Computed values

| Compound | System | Method | Remark | Core-level C 1s binding-energy shift (relative to C bonded to H and 2 C in gaseous benzotriazole, a mean over 4 such atoms, after adding the adsorbate-free surface's work function) [eV] |
|---|---|---|---|---|
| bare Cu(111) slab | C atom (bonded to H and 2 C; one of 4 alike) of intact adsorbed benzotriazole, coverage 1.14 per nm² | RPBE ΔSCF on r2SCAN+rVV10 geometries | not checked against measurements | -1.43 |